Simulation summary

TiNbWAl (space group I4/mmm)
functional: LDA (VWN)
remark: doubtful: it includes the strain energy of another functional's geometry
excess enthalpy over a mechanical mixture of P4/mmm Ti2WAl and P4/mmm Nb2WAl: -25.68 meV atom⁻¹